LiSr4N2F3 (C2/m) | r2SCAN | formation energy from the elements -2.28 eV atom⁻¹
H₂Rb₂SeTe (Pmc2₁) | r2SCAN+rVV10 | max. Brillouin FOM (n⁷p²/ρv) 2223.5 10⁻⁹ m² s/kg | pressure coefficient of the mean refractive index 65.41 10⁻³ per GPa | highest photoelastic stress coefficient 44.1 per TPa | highest AO figure of merit for longitudinal acoustic waves 178.74 10⁻¹⁵ s³/kg